DFT results

| crystal | symmetry | functional | result |
|---|---|---|---|
| Mg2KBO3Br2 | R32 | MS1 | directional harmonic mean hole mass ⟨1/mh*⟩⁻¹ 2.418 m0 |
| Ba2ZrS2Se2 | I4/mmm | DFT-PBEsol | compression modulus 58 GPa |